Computed values

Zr2Ta3Fe in R-3m was studied in r2SCAN meta-GGA, where its Fermi-level density of states g(EF) in the presence of SOC equals 0.74 per eV per atom and its atomisation energy per atom including spin-orbit effects equals 6.43 eV atom⁻¹.